First-principles data

Task: estimate the rev-vdW-DF2 result for Ni(dmap) adsorbed on Ni/Si-terminated NiSi(111) precovered with 13.0 Si per nm² (1.54 nm² cell, dmap: 1-dimethylamino-2-propoxide) (remark: the surface itself rearranges; the search may have missed a lower arrangement of the layer).
Answer: d_min(Ni–Si), adsorbate Ni to surface Si 2.22 Å, d_min(O–Si), adsorbate O to surface Si 1.68 Å, longest C–C bond in the adsorbed species 1.53 Å, C–O bond length in the adsorbate 1.43 Å, Ni–N bond length in the adsorbate 2.10 Å and d_max(C-N) within the adsorbate 1.49 Å

Q: What does r2SCAN ΔSCF on r2SCAN+rVV10 geometries give for a C atom (bonded to 2 H, C and Ga; one of 2 alike) of intact adsorbed GaEt3 on clean, distorted cubic TaN(100) surface (coverage 0.65 per nm²) (remark: not checked against measurements; the thin slab distorts; the surface is metastable, as it has a lower form; the slab is probably too thin, so it may be 0.4 eV off; the hole is probably overscreened in this small cell)?
A: The core-level C 1s binding-energy shift (relative to C bonded to 2 H, C and Ga in gaseous GaEt3, after adding the adsorbate-free surface's work function) is -1.46 eV and the final-state (screening) part of the C 1s shift (relative to C bonded to 2 H, C and Ga in gaseous GaEt3, after adding the adsorbate-free surface's work function) is -1.62 eV.

Task: estimate the DD-RSH-CAM result for Al in an interstitial position in cubic Mg3CdTe4 (space group #215) (an ordered alloy) (remark: a lower state may be missing; a further charge may be stable; this method missed its lab check).
Answer: highest stable charge state 3 e and minimum stable charge q_min -1 e

Task: estimate the ωB97M-V//r2SCAN+rVV10 with a CCSD(T) cluster correction result for the reaction H(g) + F* → HF(g) (abstraction by a radical) at a surface Si atom on otherwise H-terminated 4H-SiC(11-20) (a neighbouring C bears H, 1.07 nm² cell) (remark: not checked against measurements).
Answer: pre-reaction adsorption energy, negative when bound 0.02 eV, overall reaction energy, from separated reactants to separated products 0.79 eV, E(adsorbed products) − E(separated reactants), before desorption 0.56 eV and energy required to desorb the gaseous product 0.23 eV

Q: What does HSE06-D3(BJ)//r2SCAN+rVV10 give for the etch step *Zr + *OH + HF(g) + NH3(g) → *Zr-F + H2O(g) + NH3(g) (HF turning OH into H2O, with NH3 as the proton's relay) on hydroxylated monoclinic ZrO2(-111) with 2.3 terminal OH, 2.3 bridging OH and 2.3 H2O per nm² (1.33 nm² cell) (remark: not checked against measurements; a better way to the gas may need less; a higher saddle may lie on the way; the saddle covers only a later part of the step)?
A: The overall energy barrier (largest increase from any state to a subsequent one, including desorption) is 1.87 eV.

Task: estimate the r2SCAN result for B on Ga's site next to interstitial Be in wurtzite GaN (space group P63mc) (charge +2, Cs symmetry, local vibrational mode: the 3rd highest of 13).
Answer: kinetic energy distribution (KED) fraction for the B atom in the defect 0.50, fraction of the mode's kinetic energy on one N atom 1.56 Å from the defect B atom 0.09, fraction of the mode's kinetic energy on one N atom 1.55 Å from the defect B atom 0.08, fraction of the mode's kinetic energy on one N atom 1.46 Å from the defect B atom 0.07, kinetic energy distribution (KED) fraction for the Be atom in the defect 0.07 and inclination to the c axis of the motion of the boron atom in the defect 89 °

Q: What does harmonic transition-state theory on RPBE//rev-vdW-DF2 give for the reaction CHNH2* → CNH2* + H* on Co/Si-terminated CoSi2(110)?
A: The log10 of the forward rate constant in s⁻¹ at 200 °C is 5.3, the log10 of the forward rate constant in s⁻¹ at 300 °C is 6.8, the log10 of the forward rate constant in s⁻¹ at 400 °C is 7.9 and the base-10 logarithm of the per-site reverse rate constant in s⁻¹ at 300 °C and unit coverages is 8.8.

Q: What does rev-vdW-DF2 give for MoO2 adlayer on the Mo(321) surface (1.11 nm² cell) (remark: not checked against measurements; at best metastable in rev-vdW-DF2)?
A: The integral adsorption energy per adsorbate at 9.0 nm⁻² (negative if bound) is -6.43 eV and the integral adsorption energy per adsorbate at 10.8 nm⁻² (negative if bound) is -5.61 eV.